crystal & symmetry & case & functional & remark & result \\
\hline
Mg2Ag2In & - & (100)-oriented slab, thickness: approx. 8 Å, indexing: ordered cell, substitution: Au for outermost Ag & hybrid DFT (HSE06) & - & E_vac − EF 3.93 eV \\
CsRbTeF6 & P3 & neutral F vacancy (2-fold site), 27-atom cell & DFT (r2SCAN) & - & calculated E_LUMO − E_HOMO 1.473 eV \\
Cs2CaCl2I2 & I4/mmm & Te substituting for I, 1 in 10 & SevenNet-0 (machine-learned potential) & - & ΔE_sub 1.93 eV \\
ZrTi2C3(110) surface & I4/mmm & 4.4 Å thick film & hybrid DFT (HSE06) & - & calculated band gap 0.00 eV \\
Mn3Ni & I4/mmm & - & PBEsol+SOC & doubtful & net spin moment 0.32 μB/atom \\
Y4PdAg2Ga & R-3m & In substituting for Ga, 1 in 4 & DFT (r2SCAN) & - & ΔE_sub 0.11 eV \\
PdZn8 & I4/mmm & neutral H interstitial (H_i), zinc-rich, 27 atoms/cell & GAM & doubtful: it includes the strain energy of another functional's geometry & ΔEf 1.54 eV \\
Hf4SiP(101) surface & P4/mcc & 10.1 Å thick film & DFT (r2SCAN) & - & E_vac − EF 3.34 eV \\